Simulation summary

PET-OMat-S (machine-learned potential) gives rhombohedral BiFeO3 (R3c) (-2% biaxial strain in the (10-10) plane) an energy difference ΔE with respect to the unstrained lattice of 5.398 meV atom⁻¹ and an average in-plane stress (σxx + σyy)/2 (tensile > 0) of -3.441 GPa. PET-OMAD-S+D3(BJ) (machine-learned potential) gives monoclinic Al₂Au₂SSe₃ (C2, No. 5) (remark: without LO-TO splitting) a maximum zone-center phonon frequency (no LO-TO splitting) of 392 cm^-1. PET-MAD-S 1.6 (machine-learned potential) predicts that orthorhombic CuK₂I (Cmcm, No. 63) has an average volume per atom of 39.6 A^3/atom. DFT (PBEsol) gives hexagonal CuLa₃SiSe₇ (P6₃, No. 173) an E_form of -1.47 eV atom⁻¹. optB88-vdW gives monoclinic Hf₂Na₂O₅ (C2/m, No. 12) (+1.5% uniaxial strain along [100]) a computed energy gap of 3.54 eV. HLE17 gives tetragonal Cu₈Ru (I4/mmm, No. 139) a D(E) averaged from about 0.2 eV below to about 0.2 eV above EF of 0.531 states/eV per atom. rev-vdW-DF2 predicts that tetragonal InNbZr (I4mm, No. 107) (remark: doubtful: it includes the strain energy of another functional's geometry) has an E_form of -0.04 eV atom⁻¹. DFT (r2SCAN) predicts that HgSe (R3m) (on the lattice of CdSe) has a mean nearest-neighbour distance of 2.656 angstrom and a ⟨d⟩ from the Hg site to its 4 NNs of 2.656 angstrom. DFT (r2SCAN) predicts that hexagonal Al₃RhTa₂ (P6₃/mmc, No. 194) has a bulk resistivity at room temperature of 39.7 uOhm cm. r2SCANh predicts that tetragonal Zn₂Hg₅Te₇ (I4̄m2, No. 119) has a computed energy gap of 0.43 eV. DFT (PBEsol) predicts that rhombohedral HfZnO₃ (R3̄, No. 148) has an average volume per atom of 11.4 A^3/atom. HISS gives Ag4IClBr2 (I-4) an electron band mass of 0.29 m_e. DFT (PBEsol) predicts that tetragonal MoCs₂F₅ (P4/mmm, No. 123) (-0.75% biaxial strain in the (001) plane) (remark: not the ground state) has a lowest q = 0 optical phonon frequency ν_opt (minus sign if imaginary) of 43.47 cm^-1. DFT (r2SCAN) gives SnGeSi4 (Cm) an E_form of 0.06 eV atom⁻¹. DFT (r2SCAN) predicts that ZnScGaS3Te (P1) has an E_form of -1.10 eV atom⁻¹. DFT (PBEsol) gives trigonal YLaO₃ (P3̄m1, No. 164) an average volume per atom of 14.6 A^3/atom. DFT (r2SCAN) predicts that Ca2N2Se (C2/c) (remark: doubtful: two programs disagree under PBEsol) has an average volume per atom of 18.7 A^3/atom. optB88-vdW predicts that In5N2P2Sb (R3m) has an average volume per atom of 24.0 A^3/atom. hybrid DFT (HSE06) gives tetragonal PdFe (I4₁/amd, No. 141) (+1% biaxial strain in the (001) plane) an average volume per atom of 14.2 A^3/atom. DFT-LDA gives cubic SnIrZrLi (F4̄3m, No. 216) an E_form of -0.85 eV atom⁻¹. WC predicts that CuF3 (R-3c) (+2.4% biaxial strain in the (10-10) plane) has an energy difference ΔE with respect to the unstrained lattice of 4.335 meV atom⁻¹ and an average in-plane stress (σxx + σyy)/2 (tensile > 0) of 2.670 GPa. DFT-LDA gives trigonal Zr₃S₄Te₂ (P3̄m1, No. 164) (remark: without LO-TO splitting) a maximum zone-center phonon frequency (no LO-TO splitting) of 331 cm^-1. HISS predicts that triclinic AlInCu₂SeS₃ (P1, No. 1) has a mh* (harmonic average over directions) of 0.580 m_e, a Hill-averaged shear modulus GH of 31.64 GPa, a Hill Young's modulus EH of 83.09 GPa, a highest Γ-point phonon frequency of the simulation cell of 437.9 cm^-1, a mixing enthalpy with respect to I4̄ Cu₂InAlS₄ and I4̄ Cu₂InAlSe₄ of 4.709 meV atom⁻¹ and a Poisson's ratio νH in the Hill approximation of 0.313. MGGAC predicts that tetragonal AgSrSCl (P4/nmm, No. 129) has an electron band mass of 0.38 m_e.